Calculated properties

Compound, Space group, Theory, Formation energy [eV/atom]
LiPt5, #191, r2SCAN, -0.1